MACE-MPA-0 (machine-learned potential) gives tetragonal Ti3Mo2Co intermetallic [P4/mmm] a volume per atom of 15.0 Å^3/atom.
HSE predicts that the (11-20) surface of NiCuAl3 [R3m] (8.3 Å film) has a computed E_gap of 0.00 eV.
r2SCAN+rVV10 predicts that trigonal sodium magnesium copper fluoride NaMgCuF6(11-20) [P312] (t_film = 10.3 Å) (remark: doubtful: the run may have ended in a false, metastable or unconverged electronic or spin state) has a maximum spin magnetic moment on a single atom of 1.228 Bohr magnetons.
GGA-PBEsol gives the (10-11) surface of rhombohedral Pd7Ag6 intermetallic [R-3m] (t_film = 4.4 Å) a surface formation energy of 1.37 J/m^2.
GGA-PBEsol predicts that tetragonal indium gallium aluminum arsenide In2Ga2AlAs5 [I-4m2] has an incompressibility of 64 GPa.
GGA-PBEsol gives RbMo3Se3 [P63/m] an E_f of -0.73 eV/atom.
DD-RSH-CAM gives the Pb_Mg defect in cubic magnesium orthosilicate [Fd-3m] (1 out of 8) a computed largest eigenvalue gap in the neighborhood of the Fermi level of 4.779 eV and a computed energy gap between occupied and unoccupied states of 4.779 eV. Experimentally, undoped Mg2SiO4 (forsterite, olivine, Pnma) has a band gap of 8.8 eV (approximate).
r²SCAN gives orthorhombic hafnium rhodium silicide HfRhSi [Pnma] an average DOS within approximately ±0.4 eV of the Fermi level of 0.581 states/eV per atom.
HSE gives the (110) surface of Y5IrZn4 [P4/mmm] (4.9 Å film) an E_vac − EF of 3.25 eV.
GGA-PBEsol predicts that the V_Sn^{0} defect in monoclinic nickel tin telluride NiSnTe4 [P2/m] (24-atom supercell, elemental reference states) has a defect formation enthalpy ΔHf of 0.98 eV.
GGA-PBEsol gives tetragonal TmCo2B2C(100) [I4/mmm] (t_film = 3.5 Å) an average DOS within approximately ±0.2 eV of the Fermi level of 1.991 states/eV per atom, a spin polarisation in the vicinity of the Fermi level of -75.40 % and a maximum spin magnetic moment on a single atom of 1.371 Bohr magnetons.
r²SCAN gives the Ge_As defect (site 5 of 6) in monoclinic In3Ga4PAs6 [Cm] (x_Ge = 8.33%) a lattice parameter along the a axis of 18.12 Å, a b lattice parameter of 4.079 Å, a lattice parameter c of 10.12 Å and a relative variation of the volume per atom of -0.009 %.
r2SCAN+rVV10 gives BaPbTi2O6 [Pmm2] an orientationally averaged effective hole mass (harmonic average) of 0.613 mₑ.
r²SCAN predicts that a neutral Mn vacancy in MnPd2Ga [P4/mmm] (32-atom cell) has an average DOS within approximately ±0.4 eV of the Fermi level of 0.398 states/eV per atom, a spin polarisation in the vicinity of the Fermi level of -26.88 %, a cell spin magnetic moment of 32.18 Bohr magnetons and a maximum spin magnetic moment on a single atom of 4.285 Bohr magnetons.
PET-OMat-S (machine-learned potential) gives orthorhombic copper silver titanium telluride Cu3AgTiTe4 [I222] an E_f of -0.28 eV/atom.
r²SCAN predicts that trigonal InGeO3(10-10) [P-31m] (t_film = 4.6 Å) has an electron affinity of 4.10 eV.
GGA-PBEsol gives monoclinic RbBS3(001) [P21/c] (t_film = 5.6 Å) a valence band maximum below the vacuum level of 4.77 eV.
r²SCAN gives Mg4Ag2InGaS8 [Amm2] (remark: doubtful) an orientationally averaged effective hole mass (harmonic average) of 1.244 mₑ.
HSE predicts that orthorhombic scandium manganese carbide ScMn2C2 [Fddd] has a computed E_gap of 0.00 eV.
GGA-PBEsol gives beta-cobalt(111) (t_film = 14.0 Å) an average DOS within approximately ±0.2 eV of the Fermi level of 1.091 states/eV per atom, a spin polarisation in the vicinity of the Fermi level of -72.33 %, a maximum spin magnetic moment on a single atom of 1.682 Bohr magnetons and an orbital magnetic moment of the most magnetic element of 0.070 Bohr magnetons.
GGA-PBEsol predicts that the (0001) surface of trigonal Ir2Rh intermetallic [P-3m1] (t_film = 6.6 Å) has an average DOS within approximately ±0.2 eV of the Fermi level of 1.454 states/eV per atom.
GGA-PBEsol gives the O_i^{0} defect in orthorhombic yttrium nickel telluride Y5Ni2Te [Fmmm] (32-atom supercell, elemental reference states) (remark: doubtful: it relaxed to a cell whose proportions differ from the given one's by over 8%) a defect formation enthalpy ΔHf of -5.04 eV.
r²SCAN gives orthorhombic MgZn2HgSTe3 [Amm2] a volume per atom of 29.0 Å^3/atom.
GGA-PBEsol gives the Co_Rh defect (4-fold site) in cubic ytterbium rhodium germanide Yb4Rh7Ge6 [Im-3m] (1 out of 14) an average DOS within approximately ±0.4 eV of the Fermi level of 3.196 states/eV per atom, a spin polarisation in the vicinity of the Fermi level of -22.84 %, a cell spin magnetic moment of 1.979 Bohr magnetons and a maximum spin magnetic moment on a single atom of 0.227 Bohr magnetons.